Crystal; Symmetry; Case; Method; Result
HfZr2TiN4; C2, No. 5; -; GGA-PBE; "ρ 8.434 g/cm³; average nearest-neighbour interatomic distance 2.228 Å; a-axis lattice constant 6.253 Å; length of lattice vector b 10.82 Å; unit-cell parameter c 6.240 Å; β (conventional cell) 119.9 °"
AuAlMn3O8; Cm; -; GGA-PBEsol; "ρ 6.404 g/cm³; average nearest-neighbour interatomic distance 1.873 Å; a-axis lattice constant 9.543 Å; length of lattice vector b 5.790 Å; unit-cell parameter c 4.938 Å; β (conventional cell) 100.8 °"
InAl2N3; Cm, No. 8; -; GGA-PBE; "ρ 4.735 g/cm³; average nearest-neighbour interatomic distance 1.942 Å; a-axis lattice constant 12.07 Å; length of lattice vector b 3.260 Å; unit-cell parameter c 7.795 Å; β (conventional cell) 105.3 °"
TlGaNP; R3m, No. 160; at 3 gigapascals; GGA-PBEsol; "ρ 7.838 g/cm³; average nearest-neighbour interatomic distance 2.150 Å; mean distance between the gallium site and the 4 closest atoms 2.015 Å"
Ga3PAsSb; Cm, No. 8; -; GGA-PBE; "ρ 4.909 g/cm³; average nearest-neighbour interatomic distance 2.468 Å; a-axis lattice constant 13.62 Å; length of lattice vector b 4.121 Å; unit-cell parameter c 11.63 Å; β (conventional cell) 115.1 °"
TiReSe4; P21/m, No. 11; -; PBE+D3(BJ); "ρ 7.510 g/cm³; average nearest-neighbour interatomic distance 2.509 Å; a-axis lattice constant 5.927 Å; length of lattice vector b 3.344 Å; unit-cell parameter c 12.44 Å; β (conventional cell) 99.42 °"
Cs2AuInCl6; Pmn21, No. 31; at 4 gigapascals; GGA-PBE; "ρ 4.843 g/cm³; average nearest-neighbour interatomic distance 2.635 Å; shortest Cl nearest-neighbour distance 2.369 Å; d_max from Cl to its first coordination shell 2.684 Å; ΔV/V0 -19.19 %"
ordered In0.5Ga0.5Se; P-6m2, No. 187; -; PBE+D3(BJ); "ρ 5.320 g/cm³; average nearest-neighbour interatomic distance 2.557 Å; a-axis lattice constant 3.899 Å; unit-cell parameter c 16.24 Å; mean distance between the selenium site and the 3 closest atoms 2.573 Å"